Calculated properties

ωB97M-V/C-PCM//B3LYP-D4 with no outer waters predicts that Pt(CH3N5)(OH)(H2O)2+ + CH2N5- = Pt(CH2N5)2(H2O)2 + H2O (aqueous) (ligand, in any protonation state: 5-aminotetrazolate) (remark: the same calculation in ωB97M-V/SMD missed its lab check) has a log10 K_assoc at T = 25 °C of 13.1.
r²SCAN-D4/SMD//B3LYP-D4 with no outer waters predicts that the reaction of [Pt(C3H4N2)(H2O)3]²⁺ with C3H4N2 in water to give [Pt(C3H4N2)2(H2O)2]²⁺ and H2O (ligand, in any protonation state: imidazole) (remark: the same calculation in ωB97M-V/SMD missed its lab check; the method's mean absolute error on like measurements is 10.1 log units) has a log10 K_assoc at T = 25 °C of 16.1.
PBE0-D3(BJ)/SMD//B3LYP-D4 with no outer waters predicts that the aqueous equilibrium [Ga(C3H4N2)2(H2O)4]³⁺ + C3H4N2 ⇌ [Ga(C3H4N2)3(H2O)3]³⁺ + H2O (ligand, in any protonation state: imidazole) (remark: the same calculation in ωB97M-V/SMD missed its lab check; the method's mean absolute error on like measurements is 10.0 log units) has a log10 K_assoc at T = 25 °C of 6.9.
PBE0-D3(BJ)/SMD//B3LYP-D4 with no outer waters gives the anation of [V(H2O)6]³⁺ by C2H4NO2⁻ in aqueous medium to yield [V(C2H5NO2)(OH)(H2O)4]²⁺ and H2O (ligand, in any protonation state: glycinate) (remark: the same calculation in ωB97M-V/SMD missed its lab check; the method's mean absolute error on like measurements is 10.0 log units) a log10 K_assoc at T = 25 °C of 24.1.
LC-ωPBE-D3(BJ)/SMD//B3LYP-D4 with no outer waters predicts that Fe(H3SiO4)(H2O)5+ + H3SiO4- = Fe(H3SiO4)2(H2O)4 + H2O (aqueous) (ligand, in any protonation state: silicate) (remark: the same calculation in ωB97M-V/SMD missed its lab check; the method's mean absolute error on like measurements is 10.4 log units) has a log10 K_assoc at T = 25 °C of 7.4.
PBE0-D3(BJ)/SMD//B3LYP-D4 with no outer waters predicts that the aqueous equilibrium [Ce(H2O)8]³⁺ + C2F3O2⁻ ⇌ [Ce(C2F3O2)(H2O)8]²⁺ (ligand, in any protonation state: trifluoroacetate) (remark: the same calculation in ωB97M-V/SMD missed its lab check; the method's mean absolute error on like measurements is 10.0 log units) has a log10 K_assoc at T = 25 °C of 1.3.
DLPNO-CCSD(T)/CBS//B3LYP-D4 plus ωB97M-V/SMD solvation with no outer waters gives the conversion of [Hg(H2O)6]²⁺ to [HgBr(H2O)4]⁺ in water by uptake of one Br⁻ ion and loss of 2 H2O (remark: the same calculation in ωB97M-V/SMD missed its lab check; the method's mean absolute error on like measurements is 9.5 log units) a log10 K_assoc at T = 25 °C of 22.7.
ωB97M-V/C-PCM//B3LYP-D4 with no outer waters predicts that the aqueous equilibrium [Au(CH3N5)(OH)(H2O)2]²⁺ + CH2N5⁻ ⇌ [Au(CH3N5)2(OH)2]⁺ + H2O (ligand, in any protonation state: 5-aminotetrazolate) (remark: the same calculation in ωB97M-V/SMD missed its lab check) has a log10 K_assoc at T = 25 °C of 32.1.
ωB97M-V/C-PCM//B3LYP-D4 with no outer waters gives Ru(CH2N5)(H2O)5+ + CH2N5- = Ru(CH2N5)2(H2O)4 + H2O (aqueous) (ligand, in any protonation state: 5-aminotetrazolate) (remark: the same calculation in ωB97M-V/SMD missed its lab check) a log10 K_assoc at T = 25 °C of 12.6.
LC-ωPBE-D3(BJ)/SMD//B3LYP-D4 with no outer waters predicts that the reaction of [Cu(H2O)6]²⁺ with C5H10NO2S⁻ in water to give [Cu(C5H10NO2S)(H2O)3]⁺ and 3 H2O (ligand, in any protonation state: L-methioninate) (remark: the same calculation in ωB97M-V/SMD missed its lab check; the method's mean absolute error on like measurements is 10.4 log units) has a log10 K_assoc at T = 25 °C of 24.8.
DLPNO-CCSD(T)/CBS//B3LYP-D4 plus ωB97M-V/SMD solvation with no outer waters gives the aqueous equilibrium [Sn(H2PO4)(H2O)4]⁺ + H2PO4⁻ ⇌ [Sn(H2PO4)2(H2O)] + 3 H2O (ligand, in any protonation state: phosphate) (remark: the same calculation in ωB97M-V/SMD missed its lab check; the method's mean absolute error on like measurements is 9.5 log units) a log10 K_assoc at T = 25 °C of 12.2.
ωB97M-V/SMD//B3LYP-D4 with 12 explicit outer waters gives the conversion of [Ge(H2O)4]²⁺ to [GeF(H2O)2]⁺ in water by uptake of one F⁻ ion and loss of 2 H2O (remark: this method missed its lab check; the method's mean absolute error on like measurements is 2.5 log units) a log10 K_assoc at T = 25 °C of 8.8 and a standard-state reaction Gibbs free energy (25 °C) of -50.3 kJ mol⁻¹.
LC-ωPBE-D3(BJ)/SMD//B3LYP-D4 with no outer waters predicts that the aqueous equilibrium [Fe(H2O)6]³⁺ + C5H10NO2S⁻ ⇌ [Fe(C5H11NO2S)(OH)(H2O)4]²⁺ + H2O (ligand, in any protonation state: L-methioninate) (remark: the same calculation in ωB97M-V/SMD missed its lab check; the method's mean absolute error on like measurements is 10.4 log units) has a log10 K_assoc at T = 25 °C of 24.7.
r²SCAN-D4/SMD//B3LYP-D4 with no outer waters predicts that the aqueous equilibrium [Ce(H2O)8]³⁺ + H2NSO3⁻ ⇌ [Ce(H2NSO3)(H2O)8]²⁺ (ligand, in any protonation state: sulfamate) (remark: the same calculation in ωB97M-V/SMD missed its lab check; the method's mean absolute error on like measurements is 10.1 log units; Ce's f orbital was held fixed, which can move it by several kJ/mol) has a log10 K_assoc at T = 25 °C of 2.6.
PBE0-D3(BJ)/SMD//B3LYP-D4 with no outer waters predicts that the aqueous equilibrium [Sn(C3H2O4)(H2O)2] + C3H2O4²⁻ ⇌ [Sn(C3H2O4)2]²⁻ + 2 H2O (ligand, in any protonation state: malonate) (remark: the same calculation in ωB97M-V/SMD missed its lab check; the method's mean absolute error on like measurements is 10.0 log units) has a log10 K_assoc at T = 25 °C of 11.1.
PBE0-D3(BJ)/SMD//B3LYP-D4 with no outer waters gives the aqueous equilibrium [Al(C6H4O2)2(H2O)2]⁻ + C6H4O2²⁻ ⇌ [Al(C6H4O2)3]³⁻ + 2 H2O (ligand, in any protonation state: catecholate) (remark: the same calculation in ωB97M-V/SMD missed its lab check; the method's mean absolute error on like measurements is 10.0 log units) a log10 K_assoc at T = 25 °C of 20.6.